r2SCAN+rVV10 gives In2CdGeSb4 (space group I-42m, #121) a magnetization M of 0.0 Bohr magnetons per atom.

PBEsol gives ZrTaN (zirconium tantalum nitride) (space group P4/nmm, #129) a magnetization M of 0.0 Bohr magnetons per atom.

strained cells' stresses (r2SCAN) predicts that BeAg2GeO4 (space group I-4, #82) has a P-wave modulus (AMSET input) of 173 GPa.

HSE06 gives InAlN2 (indium aluminum nitride) (space group P3m1, #156) a computed direct band gap of 2.09 eV. As measured, Al0.5In0.5N (alloy, wurtzite, P63mc) has an optical gap of 2.56 eV (film, sputtered on sapphire, degenerate n-type 10^20-10^21 cm-3, Burstein-Moss shifted).

Boltzmann equation in the hybrid HSE06, with Zn's mass set to 195.1 predicts that ZnPtO3 (zinc platinum oxide) (space group R-3, #148) (temperature: 300, mass of: Zn, mass: 195.1) has a coherence fraction κ_C/κ_L at room temperature (HSE06 phonon BTE, one element's mass changed) of 2.66 %, a 4ph share of the total scattering rate of heat-carrying phonons at room temperature (HSE06 phonon BTE, mass substitution on one element) of 11.4 %, a median mean free path for heat conduction at room temperature from the phonon Boltzmann equation with HSE06 and a modified mass for one element of 34.7 nm, an a-axis phonon thermal conductivity κ_ph at room temperature from HSE06 Boltzmann transport with one element's mass artificially changed of 9.34 W m⁻¹ K⁻¹, a κ_L along b at room temperature (BTE, HSE06, one element's mass modified) of 9.34 W m⁻¹ K⁻¹ and a c-axis κ_L at room temperature (HSE06, phonon BTE, one element's mass modified) of 4.92 W m⁻¹ K⁻¹.

r2SCAN+U gives NiHfF6 (nickel hafnium fluoride) (space group R-3, #148) a fraction of the positive contribution to thermal expansion canceled by modes with negative Grüneisen parameters at room temperature (r2SCAN+U) of 7 %, a maximum directional thermal expansion coefficient at room temperature (r2SCAN+U) of 61.1 ppm/°C, a CLTE along the lowest-expansion direction (300 K, r2SCAN+U) of -11.1 ppm/°C and a lowest axial thermal expansivity at room temperature from r2SCAN with a Hubbard U correction of -11.1 ppm/°C.

r2SCAN+rVV10 predicts that Mg3CdO4 (space group Pmn21) has a ρ of 4.07 g/cm3, an energy relative to the most stable decomposition products of 130 meV/atom and a crystal binding energy relative to isolated atoms of 4.74 eV per atom.

Boltzmann equation in r2SCAN predicts that Cu2ZnSnSeS3 (space group Cm) has a ratio of coherence conductivity κ_c to total lattice thermal conductivity κ_L at room temperature (BTE with the r2SCAN functional) of 1.47 %, a ratio of largest to smallest principal lattice thermal conductivity at room temperature from the phonon Boltzmann equation at the r²SCAN level of 1.28, a lattice thermal conductivity along the least conductive direction at room temperature (BTE, r2SCAN) of 7.06 W m⁻¹ K⁻¹, an average relative linewidth ⟨Γ/ω⟩ at room temperature from the r2SCAN phonon Boltzmann equation of 2.42 % and an avg. lattice thermal conductivity (LTC) at room temperature with the r2SCAN meta-GGA of 7.92 W m⁻¹ K⁻¹.

r2SCAN gives Y4Pd3Al16 intermetallic (space group P4/mmm, #123) an imaginary part of the interband dielectric function averaged over 800–2500 nm of 31.5, a mean absorption cross section per unit volume of a small sphere in water at wavelengths from 700 to 1350 nm of 3.9 μm² per μm³ and a mean absorption cross section per unit volume of a small sphere in water at wavelengths from 400 to 700 nm of 10.7 μm² per μm³.

AMSET without the carriers' screening of phonons (r2SCAN's bands fitted to HSE06's, with spin-orbit coupling) predicts that GeSi2Te6 (space group C2/c, #15) has a hole mobility at 600 K (AMSET) of 48 cm²/Vs, an AMSET-calculated p-type power factor maximized over carrier concentration at 600 K of 6.4 μW/(cm K²), a Seebeck coefficient calculated with AMSET at 600 K and a hole concentration of 10¹⁹ cm⁻³ of 284 uV/K, a p-type zT_max at 600 K for an assumed κ_lat of 0.31, a hole mobility μ_h at 600 K along the second-highest-mobility axis (AMSET) of 39 cm²/Vs and an intrinsic hole–polar-phonon scattering rate at 600 K of 64.9 per ps.

r2SCAN predicts that Sc3NiSi3 (space group C2/m) has a magnetization M of 0.0 Bohr magnetons per atom.

r2SCAN predicts that the (001) surface plane of SnTe5 (tin telluride) (space group P2/m, #10) has a work function Φ of 4.7 eV.

perturbation theory (r2SCAN) gives MgZn2Se3 (magnesium zinc selenide) (space group Cmc2_1, #36) (temperature: 600, bands: hse06, carriers: electrons, doping: 19) an ε_inf specified in the AMSET settings of 5.5.

r2SCAN predicts that CuBTeS (space group Cc, #9) has a bulk modulus K of 94 GPa.

r2SCAN+rVV10 predicts that SnHgCu2Se3S (space group Cm, #8) has a ρ of 6.34 g/cm3, an energy relative to the most stable decomposition products of 17 meV/atom and a crystal binding energy relative to isolated atoms of 3.29 eV per atom.

r2SCAN+U predicts that NiCu2TeO6 (space group I2_12_12_1, #24) has a bulk modulus K of 167 GPa.